{"formula": "Ga2SeS", "sg": "R3m", "case": "-0.5% uniaxial strain along [1-100]", "xc": "r²SCAN+D3(BJ)", "a [angstrom]": 3.656, "unit cell dimension c [angstrom]": 47.42, "crystal density [g cm⁻³]": 4.532, "mean distance to the closest neighbouring atom [angstrom]": 2.387, "distance from gallium to the closest atom in its first coordination shell [angstrom]": 2.348, "d_max from Ga to its first coordination shell [angstrom]": 2.438}
{"formula": "PdCu4", "sg": "I4/m, tetragonal", "case": "+0.75% axial strain in the [001] direction", "xc": "r2SCAN", "a [angstrom]": 5.745, "unit cell dimension c [angstrom]": 3.702, "crystal density [g cm⁻³]": 9.802, "mean distance to the closest neighbouring atom [angstrom]": 2.522, "distance from palladium to the closest atom in its first coordination shell [angstrom]": 2.586, "d_max from Pd to its first coordination shell [angstrom]": 2.601}
{"formula": "NbCoNiAl", "sg": "F-43m, cubic", "xc": "r2SCAN", "a [angstrom]": 5.962, "crystal density [g cm⁻³]": 7.443, "mean distance to the closest neighbouring atom [angstrom]": 2.582, "distance from aluminum to the closest atom in its first coordination shell [angstrom]": 2.582, "d_max from Al to its first coordination shell [angstrom]": 2.582}
{"formula": "2H-molybdenum ditelluride", "sg": "P6_3/mmc, hexagonal", "xc": "r²SCAN+rVV10", "a [angstrom]": 3.542, "unit cell dimension c [angstrom]": 14.18, "crystal density [g cm⁻³]": 7.568, "mean distance to the closest neighbouring atom [angstrom]": 2.721, "distance from tellurium to the closest atom in its first coordination shell [angstrom]": 2.721, "d_max from Te to its first coordination shell [angstrom]": 2.721, "experiment": "a = 3.51, c = 14 Å (C7), density 7.7 g/cm³"}
{"formula": "Mg2PdNi", "sg": "P4/mmm, tetragonal", "xc": "r2SCAN", "a [angstrom]": 4.219, "unit cell dimension c [angstrom]": 3.314, "crystal density [g cm⁻³]": 6.017, "mean distance to the closest neighbouring atom [angstrom]": 2.682}
{"formula": "Y2Ga2Se", "sg": "R-3m, rhombohedral", "xc": "r2SCAN", "a [angstrom]": 4.111, "unit cell dimension c [angstrom]": 22.87, "crystal density [g cm⁻³]": 5.898, "mean distance to the closest neighbouring atom [angstrom]": 2.749}
{"formula": "FeMn3B2", "sg": "Fmm2, orthorhombic", "xc": "r2SCAN", "a [angstrom]": 4.027, "b lattice parameter [angstrom]": 7.002, "unit cell dimension c [angstrom]": 7.225, "crystal density [g cm⁻³]": 7.899, "mean distance to the closest neighbouring atom [angstrom]": 2.102, "distance from manganese to the closest atom in its first coordination shell [angstrom]": 2.135}
{"formula": "Hf2ZrS6", "sg": "Cm, monoclinic", "case": "-1% axial strain in the [100] direction", "xc": "r2SCAN", "a [angstrom]": 18.56, "b lattice parameter [angstrom]": 3.699, "unit cell dimension c [angstrom]": 5.971, "crystal density [g cm⁻³]": 5.190, "mean distance to the closest neighbouring atom [angstrom]": 2.525, "distance from sulfur to the closest atom in its first coordination shell [angstrom]": 2.512}
{"formula": "GaAl4N2As3", "sg": "R3m, rhombohedral", "xc": "r2SCAN", "a [angstrom]": 3.647, "unit cell dimension c [angstrom]": 45.50, "crystal density [g cm⁻³]": 4.090, "mean distance to the closest neighbouring atom [angstrom]": 2.152, "distance from nitrogen to the closest atom in its first coordination shell [angstrom]": 1.873, "d_max from N to its first coordination shell [angstrom]": 2.162}
{"formula": "Ta4NbW5", "sg": "P4/mmm, tetragonal", "xc": "r2SCAN", "a [angstrom]": 3.226, "unit cell dimension c [angstrom]": 16.13, "crystal density [g cm⁻³]": 17.18, "mean distance to the closest neighbouring atom [angstrom]": 2.793}
{"formula": "ZrTa2Al4", "sg": "I4/mmm", "xc": "r2SCAN", "a [angstrom]": 6.720, "unit cell dimension c [angstrom]": 5.399, "crystal density [g cm⁻³]": 7.642, "mean distance to the closest neighbouring atom [angstrom]": 2.683}
{"formula": "NbPd2", "sg": "Immm, orthorhombic", "case": "at 6 GPa", "xc": "r2SCAN", "a [angstrom]": 2.795, "b lattice parameter [angstrom]": 3.905, "unit cell dimension c [angstrom]": 8.335, "crystal density [g cm⁻³]": 11.16, "mean distance to the closest neighbouring atom [angstrom]": 2.774, "distance from palladium to the closest atom in its first coordination shell [angstrom]": 2.774}
{"formula": "Sc3InO", "sg": "Pmmm, orthorhombic", "xc": "r2SCAN", "a [angstrom]": 3.355, "b lattice parameter [angstrom]": 4.291, "unit cell dimension c [angstrom]": 6.257, "crystal density [g cm⁻³]": 4.898, "mean distance to the closest neighbouring atom [angstrom]": 2.388}
{"formula": "cubic lutetium dihydride", "xc": "r2SCAN", "a [angstrom]": 4.993, "crystal density [g cm⁻³]": 9.445, "mean distance to the closest neighbouring atom [angstrom]": 2.162, "distance from lutetium to the closest atom in its first coordination shell [angstrom]": 2.162, "d_max from Lu to its first coordination shell [angstrom]": 2.162, "experiment": "a = 5.033 Å (fluorite type), density 9.22 g/cm³ (fluorite)"}
{"formula": "CoCu3", "sg": "C2/m, monoclinic", "xc": "PBEsol", "a [angstrom]": 4.309, "b lattice parameter [angstrom]": 2.486, "unit cell dimension c [angstrom]": 8.389, "crystal density [g cm⁻³]": 9.360, "mean distance to the closest neighbouring atom [angstrom]": 2.486, "mean separation ⟨d⟩ between copper and its 12 closest neighbors [angstrom]": 2.503}
{"formula": "HfMoS3Te", "sg": "P3m1, trigonal", "case": "biaxially strained by +1.6% in the (0001) plane", "xc": "r²SCAN+rVV10", "a [angstrom]": 3.500, "unit cell dimension c [angstrom]": 12.59, "crystal density [g cm⁻³]": 6.195, "mean distance to the closest neighbouring atom [angstrom]": 2.551, "distance from sulfur to the closest atom in its first coordination shell [angstrom]": 2.459, "d_max from S to its first coordination shell [angstrom]": 2.563}
{"formula": "Ti3S2Se4", "sg": "P3m1, trigonal", "xc": "r²SCAN+D3(BJ)", "a [angstrom]": 3.489, "unit cell dimension c [angstrom]": 17.85, "crystal density [g cm⁻³]": 4.621, "mean distance to the closest neighbouring atom [angstrom]": 2.486}
{"formula": "D022 VNi3", "case": "+0.8% axial strain in the [001] direction", "xc": "r2SCAN", "a [angstrom]": 3.480, "unit cell dimension c [angstrom]": 7.187, "crystal density [g cm⁻³]": 8.661, "mean distance to the closest neighbouring atom [angstrom]": 2.461, "distance from nickel to the closest atom in its first coordination shell [angstrom]": 2.461, "d_max from Ni to its first coordination shell [angstrom]": 2.501, "experiment": "unstrained VNi3 (D022, I4/mmm): a = 3.542, c = 7.173 Å"}
{"formula": "Cs3RbBr4", "sg": "Cmmm, orthorhombic", "case": "+3% axial strain in the [001] direction", "xc": "r2SCAN", "a [angstrom]": 10.02, "b lattice parameter [angstrom]": 14.43, "unit cell dimension c [angstrom]": 5.257, "crystal density [g cm⁻³]": 3.515, "mean distance to the closest neighbouring atom [angstrom]": 3.576, "distance from cesium to the closest atom in its first coordination shell [angstrom]": 3.608}
{"formula": "RbIF", "sg": "I4/mmm, tetragonal", "xc": "HSE06", "a [angstrom]": 4.228, "unit cell dimension c [angstrom]": 21.00, "crystal density [g cm⁻³]": 4.094, "mean distance to the closest neighbouring atom [angstrom]": 2.667, "mean separation ⟨d⟩ between iodine and its 2 closest neighbors [angstrom]": 2.673}
{"formula": "Sn2GeSiO8", "sg": "Cmmm", "xc": "r2SCAN", "a [angstrom]": 6.340, "b lattice parameter [angstrom]": 6.475, "unit cell dimension c [angstrom]": 5.992, "crystal density [g cm⁻³]": 6.293, "mean distance to the closest neighbouring atom [angstrom]": 1.858}
{"formula": "skippenite (Bi2Se2Te)", "sg": "R-3m, rhombohedral", "case": "at 3 GPa", "xc": "r²SCAN+D3(BJ)", "a [angstrom]": 4.171, "unit cell dimension c [angstrom]": 28.63, "crystal density [g cm⁻³]": 8.127, "mean distance to the closest neighbouring atom [angstrom]": 2.912, "distance from selenium to the closest atom in its first coordination shell [angstrom]": 2.843, "d_max from Se to its first coordination shell [angstrom]": 2.843, "experiment": "Bi2Se2Te (skippenite, R-3m) at ambient pressure: a = 4.183, c = 29.12 Å; Bi2Se2Te (tetradymite structure, R-3m) at ambient pressure: density 7.94 g/cm³ (from X-ray cell)"}
{"formula": "La2AuAg3", "sg": "Pmm2, orthorhombic", "xc": "r2SCAN", "a [angstrom]": 3.715, "b lattice parameter [angstrom]": 4.778, "unit cell dimension c [angstrom]": 8.305, "crystal density [g cm⁻³]": 8.994, "mean distance to the closest neighbouring atom [angstrom]": 2.929, "distance from lanthanum to the closest atom in its first coordination shell [angstrom]": 3.273}
{"formula": "delafossite silver aluminate", "sg": "R-3m, rhombohedral", "case": "biaxially strained by -0.8% in the (0001) plane", "xc": "r2SCAN", "a [angstrom]": 2.856, "unit cell dimension c [angstrom]": 18.42, "crystal density [g cm⁻³]": 6.387, "mean distance to the closest neighbouring atom [angstrom]": 1.959, "distance from oxygen to the closest atom in its first coordination shell [angstrom]": 1.908, "d_max from O to its first coordination shell [angstrom]": 2.110, "experiment": "unstrained AgAlO2 (R-3m): a = 2.89, c = 18.27 Å"}